Computed values

Task: estimate the rSCAN result for BaReO$_3$ (space group P6$_3$/mmc, #194).
Answer: density of states within about 0.4 eV of the Fermi level 0.460 states/eV per atom

Q: What does DFT-PBEsol give for rhodium-site platinum (Pt$_{\mathrm{Rh}}$) in MoRh (space group R-3m, #166) (biaxial ε$_∥$ = -1% in (0001) ({111} in cubic indices), 1/16 substitution)?
A: The density of states within about 0.4 eV of the Fermi level is 0.945 states/eV per atom.

Q: What does DFT-r2SCAN give for titanium-site magnesium (Mg$_{\mathrm{Ti}}$) (site 2 of 3) in Ti$_4$Mo$_4$C$_5$ (space group Cm, #8) (substitution level 1/8)?
A: The density of states within about 0.4 eV of the Fermi level is 0.500 states/eV per atom.

Task: estimate the DFT-r2SCAN result for V$_3$WC$_4$ (space group Pm-3m, #221).
Answer: density of states within about 0.4 eV of the Fermi level 0.514 states/eV per atom

Task: estimate the DFT-r2SCAN result for ThTiB$_4$ (space group Cmmm, #65).
Answer: density of states within about 0.4 eV of the Fermi level 0.293 states/eV per atom

Q: What does DFT (LDA) give for nitrogen-site phosphorus (P$_{\mathrm{N}}$) (site 2 of 2) in HfTi$_2$N$_3$ (space group Immm, #71) (16.7% P-doped)?
A: The density of states within about 0.4 eV of the Fermi level is 0.427 states/eV per atom.

Task: estimate the DFT-PBE result for MgCuIn4S8 (space group F-43m) (remark: doubtful).
Answer: density of states within about 0.4 eV of the Fermi level 0.315 states/eV per atom

Task: estimate the DFT-PBE result for AuLi$_3$ (space group Fm-3m, #225).
Answer: density of states within about 0.4 eV of the Fermi level 0.333 states/eV per atom